DFT results

D022 NbAl3 [I4/mmm] by DFT (r2SCAN) => formation enthalpy -0.49 eV/atom
tetragonal Ta2PtSiGe [#87] by hybrid DFT (HSE06) => volume 15.4 Å3/atom
Li8SF6 [R-3] by PET-MAD-S 1.6+D3(BJ) (machine-learned potential) => bulk modulus K 51 GPa
tetragonal beryllium cadmium sulfide (BeCd3S4) [#121], uniaxial strain ∥ [110]: +2% by PBEsol0 => theoretical E_gap 3.19 eV
orthorhombic palladium tin antimonide (Pd2SnSb) [#38] by PET-OMat-S (machine-learned potential) => elastic Debye temperature θ_D 194.3 K
Y3PdIn5 [P-62m] by PET-MAD-S 1.6 (machine-learned potential) => C44 54.11 GPa, Poisson's ratio (Voigt–Reuss–Hill average) 0.266, longitudinal acoustic velocity (polycrystalline average) 4.208 km s⁻¹, transverse wave speed c_T in a polycrystalline solid 2.374 km s⁻¹, elastic Debye temperature θ_D 272.1 K
cubic Cs2NaSbBr6 [#225] by WC => average electron effective mass 0.40 m₀
rhombohedral hafnium gallium carbide (Hf5Ga2C3) [#166], +1.6% biaxial strain parallel to (10-10) by DFT (r2SCAN) => volume 15.8 Å3/atom
orthorhombic indium gallium arsenide (InGaAs2) [#25] by DFT (r2SCAN) => volume 21.1 Å3/atom
tetragonal Fe-Pt-Pd compound Fe3Pt2Pd3 [#115], +4.5% biaxial strain in (001), no Poisson relaxation by DFT (PBEsol) => magnetic moment per atom 1.37 Bohr magnetons per atom
orthorhombic copper zinc gallium telluride (Cu2ZnGaTe4) [#39] by r2SCAN+SOC => N(E) within ~0.4 eV of E_F 0.379 states/eV per atom
TiTaPt2AlCu3 [Pmm2], -2% biaxial strain in the (001) plane by BLYP => theoretical E_gap 0.00 eV